Calculated properties

Task: estimate the r2SCAN result for K2NaCdF6 (space group I4/m) (remark: doubtful: the average over energy may be far from the value at the Fermi level itself, and can even change the other way).
Answer: density of states N(E) averaged over approximately EF ± 0.2 eV 0.917 states/eV per atom